First-principles data

initially bare Al(110), after adsorbing 1.1 I per nm², 0.90 nm² cell by r2SCAN+rVV10 => no. of broken back bonds (whole cell) 0.0
amorphous indium zinc oxide with an atomic In:Zn ratio of 1:2, O atom (bonded to 3 Zn at 1.89 to 1.91 Å), defect-free, quenched sample 2 by LAK on r2SCAN geometries (remark: such values missed their lab check; a learned potential made the glass) => nuclear quadrupole coupling constant C_Q of ¹⁷O 3.68 MHz